Simulation summary

Ni₂PdO₆ (P-31m, No. 162); r2SCAN+rVV10; calculated least direct gap: 1.39 eV
Y₂Se₂S (Immm, No. 71); perturbation theory for the dielectric response (r2SCAN); electronic permittivity behind the polarons: 6.24
SrTeBr (P4/nmm, No. 129); r2SCAN+rVV10; energy of formation: -1.80 eV per atom
HoZnCH (P4/nmm, No. 129); r2SCAN (remark: 4f moments left out); net moment: 0.00 μB per atom
GaWN₃ (Cc, No. 9); r2SCAN; energy of formation: -0.32 eV per atom
NaAs (P2₁2₁2₁, No. 19); r2SCAN+rVV10; calculated Kane energy of the transition across the least direct gap: 1.05 eV; calculated height of the onset of absorption above the band gap: 0.10 eV
NbCrP (Pnma); r2SCAN; energy of formation: -0.76 eV per atom
BeSbBr₄ (P-42c, No. 112); r2SCAN+rVV10; least plasma energy over polarisations: 0.22 eV; share of sunlight that a flat surface absorbs: 66 %; plasmonic quality −ε1/ε2 at 633 nm: 0.00; reflectance at 633 nm: 38 %
TeSO₅ (Cc, No. 9); r2SCAN+rVV10; net moment: 0.00 μB per atom
PdGeS₃ (Pmma, No. 51); a calculation of effective masses (r2SCAN on HSE06+D3's structure, without spin-orbit coupling); mean hole mass: 0.71 mₑ; density-of-states mass of the electrons: 0.72 mₑ; electron mass in the lightest direction: 0.30 mₑ; electron mass in the heaviest direction: 1.00 mₑ; electrons' distance to the next band at their edge: 0.84 eV; density-of-states mass of the holes: 0.85 mₑ
Co2ZnSi (Fm-3m); r2SCAN; volume: 10.8 Å³ per atom
LiMg₂Zr (P4/mmm, No. 123); PBEsol; logarithmic mean energy of the phonons that couple: 11.8 meV; London penetration depth without defects: 55 nm; coherence length without defects: 151 nm; spread of the superconducting gap over the Fermi surface: 89 %; product of λ and the phonons' mean square energy: 161 meV²
Bi4CdSe7 (P-3m1); vdW-DF3-opt2; depth of the polar well: 0.0 meV per atom; barrier to reversing the polarisation: 0.0 meV per atom
SnBrF (P2₁, No. 4); G₀W₀@r2SCAN (with r2SCAN's spin-orbit coupling added); calculated least direct gap by G0W0 with spin-orbit coupling: 4.53 eV; calculated excess of the least direct gap over the band gap by G0W0 with spin-orbit coupling: 0.44 eV
Rh₃Pb₇ (Im-3m, No. 229); PBEsol, quasi-harmonic to first order; mean linear thermal expansion at 300 K by PBEsol: 15.2 10⁻⁶/K; mean linear thermal expansion from 300 to 1000 K by PBEsol: 15.6 10⁻⁶/K; mean Grüneisen parameter at 300 K by PBEsol: 2.21; thermal pressure coefficient at 300 K by PBEsol: 3.94 MPa/K
Sr₂CaH₆ (P-3m1, No. 164); r2SCAN+rVV10; density: 2.65 g/cm³; energy above competing phases: 48 meV/atom; cohesive energy: 2.88 eV/atom